DFT results

Ta₂Si (ditantalum silicide) [I4/mcm, no. 140], (110) in-plane biaxial strain of +2.4% by PET-OMAD-S (machine-learned potential) -> strain energy 17.79 meV per atom, average in-plane normal stress (+ tensile, − compressive) 7.197 GPa
MgCdHg3S5 [R3m], -1.5% biaxial strain in the (10-10) plane by r2SCAN -> strain energy 2.655 meV per atom, average in-plane normal stress (+ tensile, − compressive) -1.116 GPa
Pb₅S₃Se₂ [R-3m, no. 166], -4.5% uniaxial strain parallel to [0001] by PBEsol -> strain energy 8.256 meV per atom, σ_uniaxial (tensile > 0) -2.084 GPa
Si [Ia-3], +1.5% biaxial strain in the (110) plane by PBEsol -> strain energy 4.946 meV per atom, average in-plane normal stress (+ tensile, − compressive) 2.934 GPa
Al4PAs3 [R3m], +1% biaxial strain in the (0001) plane by r2SCAN -> strain energy 2.454 meV per atom, average in-plane normal stress (+ tensile, − compressive) 1.750 GPa
Cs2ZnF5 [P4/mmm], +2% biaxial strain in the (001) plane by r2SCAN -> strain energy 1.675 meV per atom, average in-plane normal stress (+ tensile, − compressive) 0.590 GPa
ZnTe (zinc telluride) [F-43m, no. 216], (001) in-plane biaxial strain of -1.5%, no out-of-plane cell relaxation by bond-order (force field) -> strain energy 5.172 meV per atom, average in-plane normal stress (+ tensile, − compressive) -2.103 GPa
wurtzite cadmium selenide, -1.5% uniaxial strain parallel to [11-20] by optB86b-vdW -> strain energy 0.780 meV per atom, σ_uniaxial (tensile > 0) -0.565 GPa
Au₄Ti [I4/m, no. 87], (110) in-plane biaxial strain of +2.4% by PBEsol -> strain energy 12.00 meV per atom, average in-plane normal stress (+ tensile, − compressive) 4.630 GPa
Bi₂CeLi₃ [P-3m1, no. 164], (10-10) in-plane biaxial strain of +0.75% by PET-OMat-S (machine-learned potential) -> strain energy 0.625 meV per atom, average in-plane normal stress (+ tensile, − compressive) 0.548 GPa
Pt₃HfS₈ [P-3m1, no. 164], (0001) in-plane biaxial strain of +3% by optB88-vdW -> strain energy 21.05 meV per atom, average in-plane normal stress (+ tensile, − compressive) 5.530 GPa
NaMg2AlS4 [I-42m], -1.2% biaxial strain in the (100) plane by r2SCAN+D3(BJ) -> strain energy 1.379 meV per atom, average in-plane normal stress (+ tensile, − compressive) -0.838 GPa
InAl3PSb3 [R3m], -2% uniaxial strain along [11-20] by PET-OMAD-S+D3(BJ) (machine-learned potential) -> strain energy 2.596 meV per atom, σ_uniaxial (tensile > 0) -1.545 GPa
Ag₂AcBS₄ [I222, no. 23], -2.4% uniaxial strain parallel to [100] by HSE06 (remark: doubtful) -> strain energy 2.919 meV per atom, σ_uniaxial (tensile > 0) -1.919 GPa
HgCu₂SiSe₄ [I-42m, no. 121], (001) in-plane biaxial strain of -4.5% by OFR2 -> strain energy 21.60 meV per atom, average in-plane normal stress (+ tensile, − compressive) -3.595 GPa
B₂NP [P-4m2, no. 115], -2% uniaxial strain parallel to [001] by r2SCAN -> strain energy 5.341 meV per atom, σ_uniaxial (tensile > 0) -9.514 GPa
MgCdS2 [P-4m2], -2.4% biaxial strain in the (001) plane by PBEsol -> strain energy 4.422 meV per atom, average in-plane normal stress (+ tensile, − compressive) -1.258 GPa
CsRb2BiF6 [R3], +1% biaxial strain in the (0001) plane by PET-MAD-S 1.6 (machine-learned potential) -> strain energy 0.640 meV per atom, average in-plane normal stress (+ tensile, − compressive) 0.454 GPa
Sc₄AsSb₂Bi [P2/m, no. 10], (001) in-plane biaxial strain of -3.6% by PET-OMAD-S (machine-learned potential) -> strain energy 18.81 meV per atom, average in-plane normal stress (+ tensile, − compressive) -3.630 GPa
cubic cadmium telluride, +1% uniaxial strain parallel to [111] by r2SCAN -> strain energy 0.491 meV per atom, σ_uniaxial (tensile > 0) 0.521 GPa
cubic mercuric telluride [F-43m, no. 216], uniaxial ε_[110] = -1.5%, ε_⊥ = 0 by PET-MAD-S 1.6 (machine-learned potential) -> strain energy 1.323 meV per atom, σ_uniaxial (tensile > 0) -0.828 GPa
CsClF₆ [R-3m, no. 166], +2% uniaxial strain parallel to [11-20] by PBEsol -> strain energy 0.225 meV per atom, σ_uniaxial (tensile > 0) 0.189 GPa
Ga₂In₂PAs₃ [P3m1, no. 156], uniaxial ε_[0001] = +3.6%, ε_⊥ = 0 by r2SCAN+rVV10+SOC -> strain energy 13.61 meV per atom, σ_uniaxial (tensile > 0) 4.777 GPa
CdPb₃SSe₃ [Imm2, no. 44], (001) in-plane biaxial strain of -1% by rVV10 -> strain energy 2.280 meV per atom, average in-plane normal stress (+ tensile, − compressive) -1.326 GPa